Calculated properties

r2SCAN predicts that SrAu2Zn2 (I4/mmm) has a resistivity from phonons at 300 K (in the basal plane) of 12.34 μΩ cm, a resistivity from phonons at 300 K (along c) of 22.48 μΩ cm, an electron-phonon coupling constant λ of 0.430 and an electrons' mean free path at 300 K of 9.507 nm.

PBEsol gives Na2BaSnBr6 (R3) (remark: doubtful) a hole mass (harmonic mean over directions) of 2.522 m_e.

r²SCAN+rVV10 predicts that LiTlS (P4/nmm) has a hole mass (harmonic mean over directions) of 0.784 m_e.

PBEsol+DMFT predicts that CuC2N2S2 (P-1) (remark: not the ground state) has a largest lasting moment of a d shell in the paramagnet of 0.068 μB, a largest instantaneous moment of a d shell of 0.445 μB and a mass enhancement of the quasiparticles of 1.027.

HSE06+D3 gives LaFBr2 (P63/mmc) (+1.5% uniaxial strain along [11-20]) (remark: doubtful: the cell may not be fully relaxed) a computed band gap of 5.1 eV.

SOGGA11-X gives Be2TeO (Cmmm) a median energy of the optical transitions of 8.545 eV.

PBEsol predicts that MgCd2Se3 (Cmc21) ((001)-plane biaxial strain: +1%) has a computed band gap of 1.2 eV.

PBEsol predicts that KLi2F3 (Immm) (+1.6% (010) biaxial strain, out-of-plane dimension fixed) (remark: without LO-TO splitting) has a highest zone-center phonon of 445 cm⁻¹.

r²SCAN+D3(BJ) gives ordered AsSeBr0.75Cl0.25 (Cm) a lowest optical phonon at the zone centre (negative if imaginary) of 21.83 cm⁻¹.

HSE06 predicts that HfTaNi4Si4 (Cmmm) (P = 20 GPa) has a lowest optical phonon at the zone centre (negative if imaginary) of 114.2 cm⁻¹.

HSEsol predicts that LaLuSe3 (Pnma) has a computed band gap of 2.6 eV.

HSE06 predicts that La3Y2LuSb3P3 (Cm) has a formation energy of -1.6 eV per atom.